Computed values

RPBE//rev-vdW-DF2 gives the reaction Rh(acac)* + H* → Rh* + Hacac* on Al/Rh-terminated RhAl(110) (Hacac: acetylacetone (enol), acac: acetylacetonate) (remark: this method puts whole depositions too far uphill) a reaction energy (each species adsorbed separately) of 0.86 eV. rev-vdW-DF2 predicts that SiN(C(CH3)(NCH3))(CH3) adsorbed on the Cu(111) surface (remark: this method missed its lab check) has a formation energy (against CH4(g), NH3(g), SiH4(g) and H2(g)) of 3.59 eV. HSE06 hybrid DFT predicts that the Σ43 (335)[1-10] symmetric tilt grain boundary in diamond-cubic Si (remark: not checked against measurements; the cut leaves faces that lie above the crystal's plain ones; may depend on the cell's size) has a work of separation of 2.91 J/m². ωB97M-V//ωB97X-D3(BJ) gives gaseous YOF (name: fluorooxoyttrium) a O 2p share of the orbital emptied by vertical ionization of 82 %, a Y 4d share of the orbital emptied by vertical ionization of 5 %, a share of the orbital emptied by vertical ionization that lies outside the free atoms' occupied shells of 6 % and a root-mean-square radius of the orbital emptied by vertical ionization of 1.2 Å. binary-encounter-Bethe (BEB) theory on Hartree-Fock orbitals with an ωB97M-V threshold gives gaseous RuI4 (name: ruthenium tetraiodide) (remark: not checked against measurements; its ionization threshold is unsure; Hartree-Fock's electronic state may differ from DFT's) a total electron-impact ionization cross section at 10 eV of 0.658 Å², a total electron-impact ionization cross section at 12 eV of 2.77 Å², a total electron-impact ionization cross section at 15 eV of 7.32 Å², a total electron-impact ionization cross section at 20 eV of 13.6 Å², a total electron-impact ionization cross section at 30 eV of 20.6 Å² and a total electron-impact ionization cross section at 50 eV of 24.7 Å². r2SCAN+rVV10//rev-vdW-DF2 predicts that the reaction Ir(Me-amd)(CO)2* → Ir(CH3NC(CH2)NCH3)(CO)2* + H* on Si-terminated IrSi(011) (axes b < a < c) (Me-amd: N,N'-dimethylacetamidinate) (remark: the same calculation in rev-vdW-DF2 missed its lab check) has an activation barrier from the adsorbed reactant of 1.14 eV and an energy of the transition state relative to the gas-phase reactant of -3.01 eV. r2SCAN meta-GGA gives an iridium substitutional on silicon in quartz (O2Si) (P3221) (charge +1) a Bader charge of O (mean over 2 atoms 1.8 Å from the defect's centre) of -1.08 e, a Bader charge of O (mean over 2 atoms 1.9 Å from the defect's centre) of -1.08 e, a Bader charge of Si (mean over 2 atoms 3.1 Å from the defect's centre) of 3.21 e, a Bader charge of O (one atom 3.1 Å from the defect's centre) of -1.61 e, a Bader charge of Si (mean over 2 atoms 3.2 Å from the defect's centre) of 3.22 e and a Bader charge of O (one atom 3.3 Å from the defect's centre) of -1.61 e. LC-ωPBE-D3(BJ)/SMD//B3LYP-D4 with no outer waters gives the aqueous complexation reaction [Ga(H2O)6]³⁺ + C4H4NO2⁻ = [Ga(C4H5NO2)(OH)(H2O)4]²⁺ + H2O (ligand, in any protonation state: succinimidate) (remark: the same calculation in ωB97M-V/SMD missed its lab check; the method's mean absolute error on like measurements is 8.8 log units) a log10 of the binding constant at 25 °C of 16.2. r2SCAN with HSE06 band edges predicts that a tantalum interstitial defect in m-HfO2 (remark: a lower state may be missing; spin-orbit coupling matters here, and is left out; less sure for a partly filled d or f shell; the host's gap may be too narrow) has a transition level above valence band (+2/+1) of 4.00 eV, a transition level below conduction band (+2/+1) of 1.69 eV, a transition level above valence band (+1/0) of 4.52 eV, a transition level below conduction band (+1/0) of 1.16 eV, a transition level above valence band (0/-1) of 4.91 eV and a transition level below conduction band (0/-1) of 0.77 eV. DFT (PBEsol) predicts that rutile-phase TiO2 ((001) film at -2% biaxial strain, space group P42/mnm) (remark: not checked against measurements) has a strain energy relative to the stress-free cell of 28.7 meV per formula unit and a mean in-plane stress (positive if tensile) of -7.7 GPa. RPBE predicts that F at the Σ7 (321)[-111] symmetric tilt grain boundary in fcc Rh (one solute atom per 0.81 nm²) (remark: only its sign in r2SCAN was checked against measurements) has a Rice-Wang change in the work of separation per solute atom (negative if embrittling) (solute at its most stable site on either fracture surface) of -2.97 eV. r2SCAN+rVV10 gives Al,Ga-codoped t-Hf0.5Zr0.5O2 (P42/nmc) with 6.25% Al and 6.25% Ga on the cation sublattice and 3.12% of O sites vacant for charge compensation (stress-free, one quasi-random Hf14Zr14Al2Ga2O62 cell) (remark: this method missed its lab check; the tetragonal cell is distorted, and is tetragonal only on average) a mean static permittivity (at fixed strain) of 29.1, a lowest principal static permittivity (at fixed strain) of 18.6, a middle principal static permittivity (at fixed strain) of 27.7 and a highest principal static permittivity (at fixed strain) of 41.0. r2SCAN ΔSCF on r2SCAN+rVV10 geometries gives a Cl atom (in BCl2; bonded to B; Cl-B 1.75 Å) of reacted BCl3 (split into BCl2 (on O) and Cl (on Al)) on amorphous Al2O3 with 7.2 F per nm² (coverage 0.90 per nm²) (remark: not checked against measurements; one small patch, and a learned potential made the glass; the surface is metastable, as it has a lower form; other products may be lower) a core-level Cl 2p3/2 binding-energy shift (relative to Cl bonded to B in gaseous BCl3) of -0.93 eV, an initial-state part of the Cl 2p3/2 shift (relative to Cl bonded to B in gaseous BCl3) of -0.17 eV and a final-state (screening) part of the Cl 2p3/2 shift (relative to Cl bonded to B in gaseous BCl3) of -0.76 eV. PBEsol ΔSCF on HSE06 geometries gives an O atom (bonded to 2 Si at 1.60 Å with an angle of 140°; 6.0 Å into the amorphous SiO2 from the interface) in a stack of amorphous-SiO2/β-Ga2O3(-201) stack (remark: atoms' shifts narrowly missed their lab check; one small model of the interface; includes this model's interface dipole) a core-level O 1s binding-energy shift (relative to the mean line inside the β-Ga2O3) of 1.22 eV, an initial-state part of the O 1s shift (relative to the mean line inside the β-Ga2O3) of -0.36 eV and a final-state (screening) part of the O 1s shift (relative to the mean line inside the β-Ga2O3) of 1.58 eV. r2SCAN on r2SCAN+rVV10 geometries gives a C atom (bonded to 3 H and Si; one of 2 alike) of intact adsorbed SiMe2(NMe2)2 on clean monoclinic ZrO2(-111) slab (coverage 0.75 per nm²) a Bader charge of C (ground state) of -0.78 e, a Bader charge of C (with the core hole, counting its charge) of -1.42 e, an adsorbate's gain of Bader electrons with the core hole (which overstates the charge transfer) of 0.11 and a range of the initial-state C 1s shifts over the like atoms (highest less lowest) of 0.18 eV. binary-encounter-Bethe (BEB) theory on Hartree-Fock orbitals with an ωB97M-V threshold gives gaseous Ge2H4 (name: digermene) (remark: not checked against measurements) an electron energy at the peak of the ionization cross section of 52 eV. HSE06 at r2SCAN's lattice gives a fluorine substitutional on oxygen in β-Ga2O3 (C2/m) (charge +1, at a 3-fold site of O, Cs symmetry) a bond length F-Ga (the shortest at the defect) of 1.928 Å. DFT-LDA predicts that NaCl-type AlN with Sc substituting 20.8% of the cations (stress-free, one quasi-random Al38Sc10N48 cell) has a lattice constant a of 4.117 Å. r2SCAN with half a core hole gives an O atom (neighbours Ga at 2.11 Å (which has 5 O), In at 2.11 Å (6 O), In at 2.22 Å (5 O), In at 2.28 Å (7 O)) in amorphous oxide of In and Ga in the atomic ratio 1:1 (defect-free, quenched sample 4, 1 eV broadening, energy scale calibrated to ZnO's measured peak) (remark: such values missed their lab check; a learned potential made the glass) an onset of the O K-edge absorption (where the cross-section reaches 0.25 Mb) of 531.56 eV, a centroid of the O K-edge absorption (over 528 to 548 eV) of 538.28 eV, a peak energy of the O K-edge absorption (1st of 2 peaks) of 533.6 eV and a peak energy of the O K-edge absorption (2nd of 2 peaks) of 538.5 eV. HSE06 on r2SCAN geometries predicts that the nearest metal to an H on metal at an O vacancy holding one H (charge -1; with two electrons trapped on metals) in amorphous oxide with a metal composition of In:Ga:Zn = 1:3:2 (remark: such values missed their lab check; a learned potential made the glass; some sites may ionize in a larger cell; some sites include a lasting rearrangement of the glass; most sites are probably less stable than at charge +1) has a size of the quadrupole coupling C_Q of ⁷¹Ga (mean over 10 sites where that is Ga) of 21.1 MHz, a size of the quadrupole coupling C_Q of ⁷¹Ga (lowest of 10 sites where that is Ga) of 9.1 MHz, a size of the quadrupole coupling C_Q of ⁷¹Ga (highest of 10 sites where that is Ga) of 30.4 MHz, a scatter (1σ) of the size of the quadrupole coupling C_Q of ⁷¹Ga (over 10 sites where that is Ga) of 7.5 MHz, a size of the quadrupole coupling C_Q of ⁷¹Ga (mean over the 7 sites where it's bonded to 3 O and 1 H) of 24.1 MHz and a size of the quadrupole coupling C_Q of ⁷¹Ga (mean over the 3 sites where it's bonded to 4 O and 1 H) of 14.3 MHz. RPBE on r2SCAN geometries predicts that Au solute in NW (Pm-3m) (rich limits set by the pure elements or spontaneous vacancies, ignoring other compounds) (remark: not checked against measurements) has an equilibrium activation energy of diffusion as an interstitial, from its most stable site (W-rich) of 4.33 eV and an equilibrium activation energy of diffusion as an interstitial, from its most stable site (N-rich) of 4.26 eV. ωB97M-V/SMD//B3LYP-D4 gives the cleavage of the Si-H bond in Si(OH)3-H by aqueous F⁻ (3 further explicit waters, etchant at 1 mol/L, associative path) (remark: this method missed its lab check; the change with temperature is unreliable) a Gibbs energy barrier at 80 °C (largest rise from the reactants or any minimum reached first) of 85.3 kJ/mol and a log10 of the Eyring rate per bond in s⁻¹ (80 °C, 1 mol/L of etchant) of 0.3. RPBE gives the hcp Ru(0001) / 7.1 O atoms per nm² / fcc Rh(111) junction (listed from the bottom up, strained by up to 0.3%, close-packed rows parallel) (remark: the same calculation in r2SCAN missed its lab check; an idealized interface; the parted faces rebuild) a work of separation (at the weakest cut) of 1.81 J/m². HSE06 on r2SCAN geometries gives a Ga atom (bonded to 4 O; 3.48 Å from the defect) at an O vacancy holding one H (charge -1; as H on metal; the missing O was bonded to 1 In, 2 Ga and 1 Zn; nearest metals Ga at 1.9 Å, Ga at 2.2 Å, In at 2.3 Å, Ga at 2.9 Å and Zn at 3.0 Å) in low-density amorphous structure of InGaZnO4 at 4.75 grams per cubic centimetre (remark: such values missed their lab check; a learned potential made the glass; metals trap two of the electrons, and in HSE06 such forms are almost never as stable as charge +1; the sign means little, as η is near 1) a quadrupole coupling C_Q of ⁷¹Ga of -12.3 MHz.